DFT results

At the HSE06 level, silicon substituting for phosphorus (site 1 of 5) in Al<sub>5</sub>GaP<sub>5</sub>As (#6) (1 in 10) shows a substitution energy of 3.06 eV.